With transition-state theory on r2SCAN+rVV10, we obtain for the reaction O-Sc(C5H5)2* + H2O → O-Sc(C5H5)(OH)* + CpH (co-reactant's ligand exchange; following O-H* + ScCp3 → O-Sc(C5H5)2* + CpH; the grafted Sc is bonded to one O and one OH of the surface) on α-cristobalite SiO2(101) with 4.9 single silanols per nm² (1.63 nm² cell) (remark: this method missed its lab check on barriers; the products lie above the transition state) a log10 of the reaction rate per free site (s⁻¹) from the gas phase at 1 Torr and 300 °C of 3.7, a log10 of the reaction rate per free site (s⁻¹) from the gas phase at 1 Torr and 400 °C of 3.5, a log10 k for the surface reaction of the adsorbed reactant (k in s⁻¹, 100 °C) of 0.4, a log10 k for the surface reaction of the adsorbed reactant (k in s⁻¹, 200 °C) of 2.8, a log10 k for the surface reaction of the adsorbed reactant (k in s⁻¹, 300 °C) of 4.4 and a log10 k for the surface reaction of the adsorbed reactant (k in s⁻¹, 400 °C) of 5.5.
Calculations on the etch step (*GeH)(*Si)2Si(OH) + HBr(g) → (*GeH)(*Si)SiBr(OH) + *SiH (HBr breaking the Si-Si back bond) on OH/H-terminated Si₀.₅Ge₀.₅(100) (OH on dimer Si, H on dimer Ge, on alternate sides of the row) (at a site where one Si atom starts bonded to O at 1.66, Si at 2.35, Si at 2.37, Ge at 2.47 Å, 1.22 nm² cell) with transition-state theory on RPBE//r2SCAN+rVV10 (remark: r2SCAN+rVV10 missed its lab check on barriers; a lower path may exist; one random arrangement of the alloy; other bonds change too) yield a log10 of the reaction rate per free site (s⁻¹) from the gas at 1 Torr and 25 °C of -22.2, a log10 of the reaction rate per free site (s⁻¹) from the gas at 1 Torr and 250 °C of -11.5 and a log10 of the reaction rate per free site (s⁻¹) from the gas at 1 Torr and 600 °C of -5.7.